Computed values

compound; method; average of the 8 shortest interatomic distances from the La site [Å]
fergusonite lanthanum orthoniobate; DFT-r2SCAN; 2.508